Simulation summary

Within PBE0@PBE, the (100) surface of Mg5Se2Te3 (space group C2/m) (4.6 Å film) is found to have a computed E_g (direct) of 3.167 eV.
Within PBE, Al substituting for B in a sheet of BSb (1 in 16) is found to have an electron affinity of 4.0 eV.